First-principles data

| Crystal | Space group | System | Method | Remark | Result |
|---|---|---|---|---|---|
| wurtzite AlN with 16.7% Zn and 16.7% Zr on the cation sublattice | - | (0001) film at -2% biaxial strain, one quasi-random Al32Zn8Zr8N48 cell, lowest unconstrained path found for polarization reversal in 48 formula units | r²SCAN | not checked against measurements | polarisation switching barrier 65.9 meV per formula unit |
| a-Ga-Zn-O (cation ratio Ga:Zn = 2:1) | - | Ga atom (bonded to 4 O; 3.75 Å from the defect) at an O vacancy (charge +2; the missing O was bonded to 2 Ga and 1 Zn; nearest metals Zn at 2.4 Å, Ga at 2.5 Å, Ga at 2.8 Å, Ga at 2.9 Å and Zn at 3.3 Å) | r²SCAN | not checked against measurements; a learned potential made the glass; without the cell's charged background, about 0.2 eV higher per unit of positive charge; with the core hole its sign may differ | Ga 1s BE shift (initial state only) vs. mean Ga BE of the defect-free film -0.11 eV; Ga 1s binding energy shift in the initial-state approximation, relative to the same atom without the defect 0.05 eV |
| tetragonal rutile SnO₂ | - | In-Nb pair (In_Sn–Nb_Sn), charge +1, spin 1/2, about Cs symmetry, nucleus: Sn with 6 O at 1.99 to 2.16 Å, 2.16 Å from the atom with the most spin | PBEsol on HSE06 geometries | - | atomic spin population (Voronoi partitioning) -0.005 electrons |
| beta-Ga₂O₃ | C2/m | Os incorporated on the Ga sublattice, on the Ga site with 6 O neighbours at a mean 2.00 Å, net spin 2 μB at charge +1 and 1 μB at charge 0 | HSE06 | - | donor level (0/1+) above Ev 3.39 eV; donor level (0/1+) below Ec 0.81 eV |
| monoclinic HfO2 | P21/c | Ti on Hf's site next to interstitial N, net spin 1 μB at charge +2 and 0 μB at charge +1 | HISS | a lower electronic state was found; such values missed their lab check | Franck–Condon relaxation energy in charge state +2 after a vertical transition from charge state +1 2.05 eV; Huang-Rhys parameter for charge state +2, from the relaxed geometry of charge state +1 44; energy of the effective phonon mode at charge +2, 1D configuration coordinate for the +2/+1 transition 44 meV; Franck–Condon relaxation energy in charge state +1 after a vertical transition from charge state +2 2.42 eV; Huang-Rhys parameter for charge state +1, from the relaxed geometry of charge state +2 37; energy of the effective phonon mode at charge +1, 1D configuration coordinate for the +2/+1 transition 65 meV |
| one H₂S molecule on free-standing graphene with a hexavacancy formed by removing one six-membered ring | - | - | HSE06-D3(BJ) on r2SCAN+rVV10 geometries | r2SCAN+rVV10 missed its lab check on the few such cases measured; the molecule can also react with the sheet | physical adsorption energy (negative = energetically favorable) -0.289 eV |
| product complex of the gas-phase silylation Cu(iPr-amd) + SiH2Cl2 → Cu(SiHCl2) + HiPr-amd | - | singlet; HiPr-amd: N,N'-diisopropylacetamidine, iPr-amd: N,N'-diisopropylacetamidinate | ωB97X-D3(BJ) | - | r_H–N (bond formed during the reaction) 1.01 Å; Mayer bond order of the H–N bond formed in the reaction 0.98 |
| lone Ni adatom at a square-microfaceted A step on Al(111) | - | - | r2SCAN+rVV10 | this method missed its lab check on barriers; the adatom is metastable, as it's lower once it enters or rearranges the surface; it may sink or react before it hops | terrace migration energy for hopping, upper terrace 0.093 eV; ledge diffusion barrier, hopping at the foot of the step 0.849 eV; energy barrier for an adatom at the upper step edge to hop down to the lower terrace 0.141 eV; ESB for a descending hop (descent transition state relative to terrace transition state) 0.048 eV; exchange barrier for interlayer transport down the step, measured from the upper-edge site 0.141 eV; Schwoebel barrier for exchange at the step edge (descent saddle less terrace saddle) 0.048 eV |
| rock salt GaN with Cr on 16.7% of the cation sites | - | stress-free, one quasi-random Ga40Cr8N48 cell | r²SCAN | the same calculation in r2SCAN+rVV10 missed its lab check; an electronic state is unsure | total energy difference with respect to the wurtzite phase 563.5 meV per formula unit |
| wurtzite GaN | P63mc | Cd on Ga's site next to Zn on Ga's site, charge -1, spin 1/2, about C1 symmetry, nucleus: Ga with 4 N at 1.92 to 1.96 Å, 3.54 Å from the atom with the most spin | r2SCAN on HSE06 geometries | - | e²qQ/h for ⁶⁹Ga -8.98 MHz; atomic spin population (Voronoi partitioning) -0.002 electrons |
| ordered AlSb₀.₅As₀.₅ | P4̄m2 | P incorporated on the Al sublattice, an ordered alloy | DD-RSH-CAM | - | zero-phonon energy for hole capture at a centre of charge 0 0.72 eV; relaxation energy for hole capture in charge state 0 0.18 eV; average vibrational quantum for hole capture by a center of charge 0 28 meV; S (Huang–Rhys, lower bound) for h⁺ capture at q = 0 6.3; classical activation energy for non-radiative capture of a hole by the defect with charge 0 0.42 eV; PL band maximum ħω_max for radiative capture of a VBM hole in charge state 0 0.55 eV |
| CdSe | F4̄3m | cleavage fracture on (110) planes, cut between atomic planes 2.17 Å apart, with Cd and Se outermost on both sides | r²SCAN | - | cohesive stress at a rigid separation of 1.4 Å 4.53 GPa; cohesive stress at a rigid separation of 1.9 Å 2.42 GPa; cohesive stress at a rigid separation of 2.6 Å 0.93 GPa; cohesive stress at a rigid separation of 3.6 Å 0.24 GPa |
| Ni₂Si | Pnma | vacancy-mediated Ge diffusion, on Ni's site, paired with a vacancy of Ni, axes b < a < c | r²SCAN | not checked against measurements | binding energy of the solute–vacancy pair (positive values mean binding) 0.34 eV |
| AlFI₂* → AlI₂* + F* over the clean Al-terminated D023-ZrAl₃(110) surface | - | - | RPBE//rev-vdW-DF2 | - | forward activation barrier from the adsorbed reactant 0.39 eV; apparent activation barrier, referenced to the gas-phase reactant -1.34 eV |
| N vacancy decorated with 2 F atoms in the interfacial region of SiO₂ on GaN(11̄00) | - | 0.5 Å into the GaN from interface 1 | r²SCAN | one site in one model; one charge is only metastable; the same calculation in HSE06 missed its lab check | E(+1/0) − EV, with EV of GaN 2.75 eV |
| AbC BcA-stacked SnSSe/SnSe₂ heterobilayer with SnSSe on top, ordered S-Sn-Se from the bottom | - | sites lettered from the bottom, anions in capitals, strained to a common lattice | rev-vdW-DF2 | not checked against measurements | valence band edge Ev relative to the vacuum above the top surface -5.791 eV; EC − E_vac,top -5.519 eV |